Computed values

compound	case	method	remark	result
polar orthorhombic (Pca21) Hf0.5Zr0.5O2 with Dy on 12.5% of the cation sites and compensating vacancies on 3.12% of the O sites	stress-free, one quasi-random Hf14Zr14Dy4O62 cell, uniform polarization reversal with oxygen crossing the cation planes, through Pbcm	HSE06 on r2SCAN+rVV10 geometries	not checked against measurements	polarization switching barrier 190.6 meV per formula unit
non-crystalline In–Ga–Zn oxide with [In]:[Ga]:[Zn] = 5:1:3	O atom (bonded to 2 In and 1 Zn at 1.98 to 2.11 Å), quenched, defect-free, sample ID 1	r2SCAN with semicore states	such values missed their lab check; a learned potential made the glass	¹⁷O quadrupole coupling constant (C_Q) 5.44 MHz
the product complex of the gas-phase ligand exchange SiBr4 + Al(CH3)3 → SiBr3CH3 + Al(CH3)2Br	singlet	ωB97M-V//ωB97X-D3(BJ)	not checked against measurements	ΔH(298 K) relative to separated reactants -142.6 kJ mol⁻¹
SiClF2 adsorbed on Si-terminated ZrSi2(021) (axes c < a < b)	-	r2SCAN+rVV10//rev-vdW-DF2	the same calculation in rev-vdW-DF2 missed its lab check	reaction energy of formation from gaseous HF, SiH4, HCl and H2 -4.58 eV